DFT results

[harmonic transition-state theory on optB88-vdW//rev-vdW-DF2] the reaction Al(N(CH3)2)3* + TiI4* → Al(N(CH3)2)3I* + TiI3* on Al-terminated Al3Ti(110) (remark: the same calculation in rev-vdW-DF2 missed its lab check on barriers; close to its periodic image, so may depend on the cell's size; only an estimate, as no saddle converged): log₁₀(k1/s⁻¹), forward step, per site with θ = 1 for each adsorbed reactant, T = 200 °C = 2.2, log₁₀(k1/s⁻¹), forward step, per site with θ = 1 for each adsorbed reactant, T = 300 °C = 4.1, log₁₀(k1/s⁻¹), forward step, per site with θ = 1 for each adsorbed reactant, T = 400 °C = 5.4, common logarithm of the rate constant of the back reaction in s⁻¹ per site, at 300 °C and unit coverages = 7.5
[r2SCAN+rVV10] cerium-doped wurtzite Zn0.67Mg0.33O (2.08% of the cation sites) with 2.08% compensating cation vacancies, zero pressure, one Zn30Mg16CeO48 SQS, single-domain state: clamped-ion e33 = -0.49 C/m², piezoelectric tensor component e33, internal-displacement contribution = 2.05 C/m², elastic constant C33 without internal-strain relaxation = 293 GPa
[harmonic transition-state theory on r2SCAN+rVV10//rev-vdW-DF2] decomposition of adsorbed BC to B and C adatoms on the Ru(0001) facet (remark: the same calculation in rev-vdW-DF2 missed its lab check on barriers): log10 k_fwd (s⁻¹) at 200 °C = 3.5, log10 k_fwd (s⁻¹) at 300 °C = 5.1, log10 k_fwd (s⁻¹) at 400 °C = 6.3, common logarithm of the rate constant of the back reaction in s⁻¹ per site, at 300 °C and unit coverages = 2.9
[LAK on r2SCAN geometries] underdense amorphous InGaZnO4 of density 5.24 g/cm³, O atom (bonded to 2 Ga and 1 Zn; to 2 Ga and 2 Zn without the defect; 2.82 Å from the defect) at interstitial H (charge +1; as a hydroxyl; nearest metals Ga at 2.4 Å, Ga at 2.5 Å, Zn at 2.9 Å, Zn at 3.1 Å and Ga at 3.2 Å) (remark: such values missed their lab check; a learned potential made the glass; the sign means little, as η is near 1): electric quadrupole coupling constant C_Q of the O-17 nucleus = 3.60 MHz
[transition-state theory on rev-vdW-DF2//r2SCAN+rVV10] SiOCH model surface of methylated a-SiO2 (2.8 Si-CH3/nm², 1.4 OH/nm²), SiH2I2 adsorbed on a full inhibitor layer of (dimethylamino)trimethylsilane (bound by SiMe3(NMe2) + H* → SiC3H9* + C2H7N; 0.7 per nm²), at a gas pressure of 10 Pa, in a 1.45 nm² simulation cell (remark: not checked against measurements; one patch of a glass that a learned potential made; the slab may have a lower form; with estimated vibrations): log10 θeq of the intact molecule at 400 °C, neglecting reactions = -10.3
[r2SCAN-D4//ωB97X-D3(BJ)] the gas-phase dissociative ionization e⁻ + NiCl(NH2) → Ni(NH2) + Cl⁺ + 2 e⁻ (remark: not checked against measurements): thermodynamic threshold energy at 0 K = 17.46 eV
[PBEsol on HSE06 geometries] beta-Si3N4, sulfur replacing nitrogen (S_N), charge -2, spin 1/2, on the N site with 3 Si at a mean 1.74 Å, about C1 symmetry, nucleus: Si with 3 N at 1.79 to 1.80 Å and 1 S at 2.21 Å, with the most spin (remark: this charge is never the stable one; the isotropic part lacks core polarization): isotropic part of the ²⁹Si hyperfine tensor = -404 MHz, anisotropic ²⁹Si hyperfine constant b (A∥ = a + 2b) = -29.6 MHz
[DFT-r2SCAN] interstitial H in amorphous In-Ga-Zn oxide (In:Ga:Zn = 3:1:2) (remark: a learned potential made the glass; not checked against measurements): σ(Em,min) over sites, proton hop to another O, q = +1 = 0.22 eV
[ωB97M-V//ωB97X-D3(BJ)] the gas-phase dissociation HfF4(NCMe)⁺ (rearranged) → HfF4 + MeCN⁺, NCMe: acetonitrile (remark: not checked against measurements): E_diss at 0 K = 1.55 eV
[ωB97M(2) with measured sublimation enthalpies and rev-vdW-DF2's formation energy of the solid] heterogeneous reaction MoI4(gas) + 6 SiH3Cl(gas) → MoSi2(solid) + SiI4(gas) + 3 SiCl2(gas) + 9 H2(gas) (remark: the same calculation in ωB97M-V missed its lab check): enthalpy of reaction at 298 K = 0.35 eV
[HISS] O-vacancy defect near the interface of an amorphous Hf0.5Zr0.5O2 film on amorphous SiO2, 2.7 Å from interface 1 in a-Hf0.5Zr0.5O2, coordinated by 2 Hf and 1 Zr, EF at the a-Hf0.5Zr0.5O2 VBM, chemical potential referenced to O2 molecules (remark: one site in one model; not checked against measurements): ΔEf, charge state 0 = 6.88 eV
[RPBE on r2SCAN geometries] IrAl [Pm-3m], slip along [001] on the (110) plane, 3% out-of-plane compression, with work against the resulting constant stress counted in the energy (remark: not checked against measurements): unstable stacking fault energy γ_usf with relaxation only normal to the slip plane = 2200 mJ/m²
[r2SCAN+rVV10] initially clean NiSi(010) (Pnma setting, b the shortest axis) after adsorption of 3.5 Cl/nm², reaction 1/2 Cl2(g) → Cl(surface), surface area of 1.13 nm² per cell (remark: not checked against measurements; the starting surface has a lower form): coverage-averaged reaction energy, 0 → this coverage = -2.48 eV, mean reaction energy between 0.9 nm⁻² and this coverage = -2.45 eV
[ωB97X-D3(BJ)] gaseous AlH3(NHMe2), name: (dimethylamine)trihydridoaluminium: Hirshfeld charge on Al = 0.26 e, Hirshfeld charge q per single-atom H ligand on the central Al = -0.20 e, Hirshfeld charge on the dimethylamine ligand = 0.34 e
[DFT-HSE06] vanadium on Hf's site beside a vacancy of S in free-standing monolayer 1T-HfS2: lowest-energy charge state for a mid-gap Fermi level = 1 e, highest stable charge state = 2 e, lower end of the range of stable charges = 0.00 e
[DFT-r2SCAN] Sc substituting for Al at the Σ11 (113)[1-10] symmetric tilt grain boundary in L12 Al3Sc, solute coverage 0.9 atoms/nm²: shortest Sc–Al interatomic distance = 2.90 Å, closest Sc-Sc approach = 3.06 Å, net Bader charge of the Sc solute atom = 1.29 e, expansion normal to the boundary relative to the clean boundary = 0.05 Å